- BPSG with an atomic ratio B:P:Si = 3:2:14 (modeled as Si28B6P4O75), reaction B-O + NH3 → B-NH2 + H-O of one molecule with one B-O bond, for one 1.38 Å B–O bond chosen for a low-energy transition state, attacked B bonded to 3 O, leaving O bonded to 1 B and 1 P with a bond angle of 140°: rev-vdW-DF2 on r2SCAN+rVV10 geometries (remark: the same calculation in r2SCAN+rVV10 missed its lab check on reaction energies; the glass is a bond-switching model; other bonds change too) reaction energy (from the free gas and the empty glass, negative if favourable) 0.02 eV
- α-quartz silicon dioxide, Fe(i), ground-state structure at each charge state q: r2SCAN (remark: the supercell may bias an open shell's anisotropy; not checked against measurements) slope of the formation energy with tensile biaxial strain in the (001) plane (charge +1, Fermi level at the valence band top) -60 meV/%, slope of the formation energy with tensile strain under uniaxial stress along [100] (charge +1, Fermi level at the valence band top, minimum over orientations) -43 meV/%, slope of the formation energy with tensile strain under uniaxial stress along [100] (charge +1, Fermi level at the valence band top, maximum over orientations) -16 meV/%
- Ga (single atom) / free-standing pristine 1L 1H-WSe2, initial adsorption site, periodic layer of 81 atoms per supercell: r2SCAN+rVV10 (remark: the spin state depends on the k-mesh) highest filled level relative to the vacuum (on the atom's side) -3.50 eV, lowest empty level relative to the vacuum (on the atom's side) -3.41 eV
- CF3C(O)OC(O)CF2 + F⁻ channel of DEA to gaseous (CF3CO)2O, parent molecule: trifluoroacetic anhydride: B2GP-PLYP-D3(BJ)//ωB97X-D3(BJ) (remark: not checked against measurements) thermochemical threshold energy at 0 K 1.50 eV
- amorphous In-Ga-Zn-O (In:Ga:Zn = 3:2:1), In atom (bonded to 6 O at 2.05 to 2.44 Å), undefected host, quenched structure no. 2: LAK on r2SCAN geometries (remark: such values missed their lab check, which had only other elements; a learned potential made the glass; the sign means little, as η is near 1) quadrupole coupling C_Q of ¹¹⁵In 324 MHz
- Ti_ad on the S-terminated surface of free-standing monolayer WSSe (Janus 2H): HSE06 (remark: such sites, shapes and spins missed their lab check) height of the Ti atom above the sheet's outer atomic plane (charge +1) 1.55 Å, Bader charge of the Ti atom (charge +1) 1.17 e, net spin moment (charge 0) 0.0 μB, distance from the Ti atom to its nearest neighbour, S (charge 0) 2.12 Å, Bader charge of the Ti atom (charge 0) 1.44 e
- gaseous Ga(SiMe3)Cl2, name: dichloro(trimethylsilyl)gallium: binary-encounter-Bethe (BEB) theory on Hartree-Fock orbitals with an ωB97M-V threshold (remark: not checked against measurements) total electron-impact ionization cross section at 10 eV 0.0588 Å², total electron-impact ionization cross section at 12 eV 0.400 Å², total electron-impact ionization cross section at 15 eV 2.38 Å², total electron-impact ionization cross section at 20 eV 7.27 Å², total electron-impact ionization cross section at 30 eV 14.0 Å², total electron-impact ionization cross section at 50 eV 19.4 Å²
- amorphous Al2O3 with 7.2×10¹⁴ OH/cm², reaction O-[C6H15Si]* + MoO2Cl2 → O-MoOCl2(O[C6H15Si])* at a full inhibitor layer of butyl(dimethylamino)dimethylsilane (bound by SiMe2(nBu)(NMe2) + H* → SiC6H15* + C2H7N; 2.7 per nm²), 1.11 nm² supercell, gas pressure 10 Pa: transition-state theory on r2SCAN+rVV10 (remark: not checked against measurements; a higher saddle may lie on the way; an unconfirmed saddle; one patch of a glass that a learned potential made; the product can fall back, so it assumes a further step that takes 1 s; the slab has a lower form; with estimated vibrations) log10 of the net rate per site in s⁻¹, ignoring competing reactions (250 °C) -9.1, log10 of the net rate per site in s⁻¹, ignoring competing reactions (400 °C) -9.3, log10 of the net rate per site in s⁻¹, ignoring competing reactions (550 °C) -10.2
- gaseous FeH(CO)⁻, triplet, anion of: carbonylhydridoiron: ωB97X-D3(BJ) Hirshfeld charge on the Fe atom -0.24 e, Hirshfeld charge on the H atom -0.27 e, Hirshfeld charge on the carbonyl ligand -0.49 e, Hirshfeld spin population on the Fe atom 2.62, Hirshfeld spin population on the H atom -0.01, Hirshfeld spin population on the carbonyl ligand -0.61
- S vacancy in the near-interface region of amorphous Al2O3 on a single MoS2 layer, 1.5 Å into the monolayer MoS2 from interface 1, total charge 0, reaction: the S vacancy + H2 → 2 H on its cations: HSE06+D3(BJ) (remark: one path at one site in one model; a lower spin state wasn't relaxed; not checked against measurements) forward barrier 0.53 eV, reverse barrier 1.05 eV
- Mo(110) (clean surface), reaction SiMe2(nOct)(NMe2) → C12H28NSi* + H* (by C-H scission; SiMe2(nOct)(NMe2) = (dimethylamino)dimethyl(octyl)silane), surface cell area 1.54 nm²: r2SCAN+rVV10 (remark: crowded by its periodic images) C-H distance at the transition state (a bond that the reaction breaks) 1.49 Å, lower bound on the transition state's imaginary frequency 1064 cm-1, zero-point correction to the transition-state energy (relative to the separated reactants) -0.24 eV
- zinc-blende AlP in F-43m, As on Al's site, neutral, 1e20 defects/cm³, 300 K, relaxation-time approximation: HSE06 (partly with r2SCAN force constants) + T-matrix and Boltzmann transport (remark: the same calculation in r2SCAN missed its lab check; from a small supercell, whose images affect the defect strongly) phonon frequency (below which 50% of the heat is carried) 3.9 THz, phonon mean free path (below which 50% of the heat is carried) 58 nm
- F interstitial at the Σ5 (310)[001] symmetric tilt GB of L12 Al3Sc, solute coverage 0.95 atoms/nm²: RPBE (remark: not checked against measurements) segregation energy from the same sort of site in bulk Al3Sc (negative if bound) (most stable site) -1.30 eV
- gas-phase electron-impact dissociative ionization TeH + e⁻ → Te⁺ + H + 2e⁻: r2SCAN-D4//ωB97X-D3(BJ) (remark: not checked against measurements) thermochemical threshold energy at 0 K 11.78 eV
- free-standing (100) film of 5 cation layers cut from body-centred tetragonal (P42/mnm) GaN, orientation given in the axes of a 5.5 × 5.5 × 3.2 Å cell, both faces clean: r2SCAN+rVV10 (remark: not checked against measurements) surface energy (mean of both faces) 1.49 J/m², energy relative to the bulk wurtzite (P63mc) phase 449.9 meV per cation, energy of the crystal that it was cut from relative to the bulk wurtzite (P63mc) phase 125.9 meV per cation, magnitude of the difference between its faces' vacuum levels 0.00 eV
- amorphous In-Ga-Zn-O (In:Ga:Zn = 2:1:1), O atom (neighbours Zn at 1.94 Å (which has 4 O), In at 2.07 Å (5 O), In at 2.19 Å (6 O), Ga at 2.32 Å (5 O)), undefected host, quenched structure no. 1: r2SCAN (remark: not checked against measurements; a learned potential made the glass) initial-state O 1s binding-energy shift (relative to its element's mean in the defect-free film) -0.28 eV
- polar orthorhombic (Pca21) ZrO2 with Ba on 3.12% of the cation sites and compensating vacancies on 1.56% of the O sites, clamped to the polar phase's (111) plane at -2% biaxial strain, in its own lowest orientation, one quasi-random Zr31BaO63 cell: r2SCAN (remark: not checked against measurements) energy relative to the polar Pca21 film 0.0 meV per formula unit
- amorphous InGaO_x (In/Ga = 1/5), O atom (bonded to 1 In and 2 Ga at 1.81 to 2.21 Å), undefected host, quenched structure no. 2: r2SCAN (remark: such values missed their lab check; a learned potential made the glass) quadrupole coupling C_Q of ¹⁷O 4.30 MHz, field-gradient asymmetry η 0.71
- Rh (metallic rhodium), diffusion of the Ta(Rh)-V(Rh) complex, path: the lowest for long-range travel: RPBE migration barrier 1.74 eV
- cubic Y2O3 in Ia-3, Sn on Y's site, on the 8a site with 6 O neighbours at a mean 2.28 Å, with the pure elements as reservoirs: HSE06 (remark: a hybrid suits this metal reservoir poorly; not checked against measurements) formation energy with Fermi level in mid gap 5.45 eV, most stable charge with Fermi level in mid gap 1 e, formation energy with Fermi level at valence band top (charge +1) 2.63 eV, formation energy with Fermi level at valence band top (charge -1) 10.62 eV, formation energy with Fermi level at valence band top (charge -3) 21.36 eV
- NiSi (nickel monosilicide) in Pnma, #62, S trapped at a vacancy of Si, S coordinated by 6 Ni and 2 Si: RPBE on rescaled r2SCAN geometries (remark: not checked against measurements) binding energy of interstitial S to the vacancy (positive if they attract, without zero-point energy) 3.67 eV, binding energy of interstitial S to the vacancy (positive if they attract, with zero-point energy from r2SCAN) 3.67 eV
- 2L BN (parallel stacking, Ab Bc → Ab Ca sliding), under -2% biaxial strain, stacking listed bottom to top, anions in uppercase: LDA (remark: not checked against measurements; the LDA lacks long-range dispersion) interlayer binding energy 10.40 meV/Å²
- an N dangling bond (backed by two Si) with O in place of the N near the interface of nitrided SiO2 on Si0.75Ge0.25(110) strained to Si, 0.2 Å into the Si0.75Ge0.25 from interface 2: r2SCAN (remark: one site in one model; shallow levels aren't counted) stable charge across the gap of Si0.75Ge0.25 0.00 e
- fragmentation of gaseous WF4Cl2⁺ to WF4Cl⁺ and a neutral Cl atom: ωB97M-V//ωB97X-D3(BJ) (remark: not checked against measurements) dissociation energy at 0 K 0.57 eV